Calculated properties

crystal  space group  theory  result  measured
BaZn2B2O6  P212121, #19  r2SCAN  ε_inf 3.06; ε_ion 8.12; refractive index 1.75; Δn 0.050; sub-gap reflectivity R 0.074; electronic contribution to the polarizability 13.5 Å³ per formula unit  -
TlGdSe2 (thallium gadolinium selenide)  R-3m, #166  r2SCAN+rVV10 and PBEsol  ε_inf 8.83; ε_ion 13.1; refractive index 2.97; Δn 0.055; sub-gap reflectivity R 0.246; electronic contribution to the polarizability 20.1 Å³ per formula unit  -
Cs2CoO3 (cesium cobalt oxide)  Cmce, #64  HSE06  ε_inf 3.66; refractive index 1.91; Δn 0.157; sub-gap reflectivity R 0.098; electronic contribution to the polarizability 14.6 Å³ per formula unit  -
half-Heusler NiGdSb  -  HSE06  ε_inf 15.6; refractive index 3.95; Δn 0.000; sub-gap reflectivity R 0.355; electronic contribution to the polarizability 12.8 Å³ per formula unit  -
CuNi(CN)4  Cmcm  r2SCAN+rVV10 and HSE06  ε_inf 3.07; ε_ion 1.14; refractive index 1.75; Δn 0.322; sub-gap reflectivity R 0.075; electronic contribution to the polarizability 14.1 Å³ per formula unit  -
CaBi2Se4 (calcium bismuth selenide)  R-3m, #166  r2SCAN and r2SCAN+rVV10  ε_inf 10.4; ε_ion 22.9; refractive index 3.22; Δn 0.565; sub-gap reflectivity R 0.277; electronic contribution to the polarizability 35.8 Å³ per formula unit  -
Zn4OS3  P-43m  HSE06  ε_inf 4.98; refractive index 2.23; Δn 0.000; sub-gap reflectivity R 0.145; electronic contribution to the polarizability 18.9 Å³ per formula unit  -
double perovskite GdSr2SbO6  -  r2SCAN and HSE06  ε_inf 3.63; ε_ion 13.4; refractive index 1.90; Δn 0.008; sub-gap reflectivity R 0.097; electronic contribution to the polarizability 16.0 Å³ per formula unit  -
NiPtF6 (nickel platinum fluoride)  R-3, #148  HSE06  ε_inf 2.91; refractive index 1.71; Δn 0.035; sub-gap reflectivity R 0.068; electronic contribution to the polarizability 8.90 Å³ per formula unit  -
In2TiO5 (indium titanium oxide)  Cmcm, #63  HSE06  ε_inf 4.10; refractive index 2.02; Δn 0.053; sub-gap reflectivity R 0.115; electronic contribution to the polarizability 12.9 Å³ per formula unit  -
matteuccite (NaHSO4·H2O)  -  HSE06  ε_inf 2.10; refractive index 1.45; Δn 0.045; sub-gap reflectivity R 0.034; electronic contribution to the polarizability 6.82 Å³ per formula unit  refractive index = 1.43 (at 589 nm, least principal value, 298 K)
Tl3AsO4  P63, #173  r2SCAN  ε_inf 4.25; ε_ion 7.82; refractive index 2.06; Δn 0.047; sub-gap reflectivity R 0.120; electronic contribution to the polarizability 21.4 Å³ per formula unit  -
MgCa2Si2O7  P21/c, #14  r2SCAN  ε_inf 2.81; ε_ion 9.30; refractive index 1.68; Δn 0.014; sub-gap reflectivity R 0.064; electronic contribution to the polarizability 13.3 Å³ per formula unit  MgCa2Si2O7 (akermanite, P-421m): refractive index = 1.633 (single crystal, at 589 nm, single listed index), size of the birefringence = 0.007 (at 589 nm)
Y2O2Se  P-3m1, #164  r2SCAN  ε_inf 5.07; ε_ion 8.40; refractive index 2.25; Δn 0.001; sub-gap reflectivity R 0.148; electronic contribution to the polarizability 11.9 Å³ per formula unit  -
Mg3Ni3PdO8  R-3m  r2SCAN+U and HSE06  ε_inf 4.18; ε_ion 5.23; refractive index 2.04; Δn 0.129; sub-gap reflectivity R 0.118; electronic contribution to the polarizability 18.3 Å³ per formula unit  -
SrAu2S4O16  C2/c, #15  r2SCAN  ε_inf 2.95; ε_ion 2.64; refractive index 1.72; Δn 0.408; sub-gap reflectivity R 0.070; electronic contribution to the polarizability 34.7 Å³ per formula unit  -